DFT results

BaGd2S4 (space group Pnma, No. 62) by r2SCAN → average volume per atom 26.4 Å³ per atom